Formula; System; Method; Remark; Vacuum level with the adsorbate relative to that of the adsorbate-free surface [eV]
α-cristobalite SiO2(101) slab with single (Q3) silanols at a coverage of 4.9 nm⁻²; intact adsorbed EtCOOH, coverage = 0.61/nm2; r2SCAN on r2SCAN+rVV10 geometries; -; -0.22
Si(100)-(2×1), with one F on each dimer atom; reacted F2 (split into 2 × F (on Si)), coverage 0.85 per nm²; r2SCAN on r2SCAN+rVV10 geometries; other products may be lower; 0.01
NH2/NH-terminated β-Si3N4(0001) with 6.0 NH2 nm⁻² and 6.0 NH nm⁻²; adsorbed product of the step N-SiCl3* + NH3 → N-SiCl2(NH2)* + HCl (earlier: SiCl4 binds at N-H and loses Cl as HCl), coverage = 0.67/nm2; r2SCAN on r2SCAN+rVV10 geometries; the product may have lower forms; 0.65
Al2O3 (amorphous, 7.2 surface OH per nm²); intact adsorbed acetic acid, coverage = 0.90/nm2; r2SCAN on r2SCAN+rVV10 geometries; "one small patch, and a learned potential made the glass; the surface is metastable, as it has a lower form"; -0.57